formula	space group	functional	result
TaNb2Ru	P4/mmm	DFT-r2SCAN	interband ε2 (0.5 eV) 80; interband ε2 (0.75 eV) 72; interband ε2 (1 eV) 54; interband ε2 (1.25 eV) 43; interband ε2 (1.5 eV) 38; interband ε2 (2 eV) 26
Sc2TiAuN	P4/mmm	DFT-r2SCAN	interband ε2 (3 eV) 11; interband ε2 (5 eV) 8.1